First-principles data

V2Cr3 (I4/mmm) by MACE-MPA-0 (machine-learned potential) → modulus of rigidity (Hill average) 96.79 GPa, Young's modulus E in the Hill approximation 256.3 GPa, elastic tensor component C11 463.7 GPa, elastic tensor component C12 135.9 GPa, elastic tensor component C13 138.2 GPa, elastic tensor component C33 435.1 GPa